Calculated properties

formula  symmetry  case  functional  remark  electron effective mass [electron masses]
hexagonal Mg₃Se₂Te  P6₃mc, hexagonal  -  r2SCAN  -  0.22
Ge3SiO8  R-3  +1.6% uniaxial strain along [1-100]  mBJ  -  0.28
cubic MgO  Fm3̄m, cubic  -  GLLB-SC  -  0.41
rhombohedral HfO₆SnSrZr  R3m, rhombohedral  -1.5% biaxial strain in (0001), no Poisson relaxation  PBE  doubtful  0.50
tetragonal BaHf₂O₆Sr  P4/mmm, tetragonal  +2% biaxial strain in (100), no Poisson relaxation  PBEsol  -  0.47
monoclinic PtS₄Sn  C2/m, monoclinic  (001) plane strained biaxially by +3%  GLLB-SC  -  0.47
orthorhombic ordered In₀.₈Al₀.₂P  Imm2, orthorhombic  under 6 GPa pressure  AM05  -  0.11
trigonal Mo₂SSe₂Te  P3m1, trigonal  (0001) plane strained biaxially by +1%  LDA  -  0.66
ZrSi3O8  Fmm2  -  AM05  -  1.37
monoclinic GeHfN₈Si₄  Pm, monoclinic  -  r2SCAN  doubtful  0.67
tetragonal AlLiO₂  P4₁2₁2, tetragonal  (001) plane strained biaxially by +1.6%  r2SCAN  -  0.48
cubic Br₆K₂Sn  Fm3̄m, cubic  in the unit cell of K₂SeBr₆  r2SCAN  -  0.31
hexagonal HfO₄Si  P6̄m2, hexagonal  (0001) plane strained biaxially by -1.5%  r2SCAN+rVV10  -  0.67
tetragonal BIn₆N₈Sc  P4̄2m, tetragonal  -  LDA  -  0.17
monoclinic O₆Pb₂SeTe  Pm, monoclinic  -  PBEsol  doubtful  0.57
orthorhombic Cu₂KNbSe₄  Ama2, orthorhombic  (001) plane strained biaxially by -0.8%  r2SCAN  doubtful  1.48
tetragonal Al₂Ga₅InN₈  I4̄m2, tetragonal  (001) plane strained biaxially by +1%  GLLB-SC  -  0.20
rhombohedral Al₂LaO₆Y  R32, rhombohedral  +2.4% strain along the [0001] axis, no transverse cell relaxation  vdW-DF-cx  -  1.30
Ge3Si3N8  P-6  -3% biaxial strain in the (0001) plane  PBEsol  -  0.42
Ge4SSe3  Cc  -  rev-vdW-DF2  -  0.25
anti-Ruddlesden-Popper Sr4Sb2O  I4/mmm  -  WC  -  0.22
monoclinic As₂O₇Zn₂  C2/m, monoclinic  [010] axis strained uniaxially by -1%  PBE  -  0.27
hexagonal K₆S₄Zn  P6₃mc, hexagonal  [112̄0] axis strained uniaxially by -0.75%  r2SCAN  -  0.41
orthorhombic ordered W₀.₅Mo₀.₅O₃  Amm2, orthorhombic  [010] axis strained uniaxially by +1.5%  LDA  doubtful  0.38